crystal	system	method	remark	result
sapphire (aluminium oxide)	pair made of a C dopant on an O site and a La dopant on an Al site, charge 0, atom: O with 1 C at 1.71 Å and 4 Al at 1.83 to 2.20 Å, 1.7 Å from the defect	DFT-r2SCAN	-	net Bader charge on O in the ground state -1.41 e; shift in the QTAIM atomic charge of O from its value in the defect-free crystal 0.26 e
amorphous multicomponent oxide with In, Ga and Zn cations in a mole ratio of 3:1:1	O atom (bonded to 3 In and 1 Zn; 3.68 Å from the defect) at interstitial H (charge +1; as a hydroxyl; nearest metals Ga at 2.4 Å, In at 2.6 Å, Ga at 2.6 Å, In at 2.9 Å and In at 2.9 Å)	DFT-r2SCAN	not checked against measurements; a learned potential made the glass; without the cell's charged background, about 0.2 eV higher per unit of positive charge; with the core hole its sign may differ	initial-state O 1s core-level binding energy shift relative to the O average in the defect-free film -0.05 eV; O 1s binding energy shift in the initial-state approximation, relative to the same atom without the defect 0.08 eV
gaseous AlMe3(OH2)	name: aquatrimethylaluminium	G0W0@ωB97X-D3(BJ)//ωB97X-D3(BJ)	-	EB of occupied level 1 (numbered from the HOMO, degenerate levels grouped) 9.5 eV
freestanding anatase (I41/amd) TiO2 (101) slab with 6 cation layers	2×1, bare, 2 Lu for Ti and 1 O vacancy per cell (39 Å²), dopants in the cation layer just beneath the outermost one	r2SCAN+rVV10	not checked against measurements	solution energy (taking up bixbyite Lu2O3 and giving off rutile TiO2) 1.036 eV per Lu; ΔE_vac(doped) − ΔE_vac(undoped) with ΔE_vac taken as dopant-side face minus far face -0.34 eV